Mo(110) with adsorbed CH₂CHCH(CH₂)O by rev-vdW-DF2 => d_min(C–Mo), adsorbate C to surface Mo 2.20 angstrom, d_min(O–Mo), adsorbate O to surface Mo 2.15 angstrom, longest C–C bond in the adsorbed species 1.52 angstrom, C–O bond length in the adsorbate 1.53 angstrom